Simulation summary

DFT (PBEsol) gives BaIr2Sb2 (I4/mmm) a density of states within about 0.2 eV of the Fermi level of 0.545 states/eV per atom, a shear modulus (Hill average) of 36.96 GPa, a Young's modulus (Hill average) of 95.47 GPa, an elastic constant C11 of 147.0 GPa, an elastic constant C12 of 63.74 GPa and an elastic constant C13 of 55.44 GPa.